Calculated properties

Formula, Symmetry, Theory, Real part ε_1 of the complex permittivity for 633 nm light, Imaginary part of the dielectric constant at a wavelength of 633 nm
LaPdAuSn2, #11, r2SCAN, -2.3, 18
ThCr2Si2-type SmNi2As2, -, r2SCAN, -1.1, 16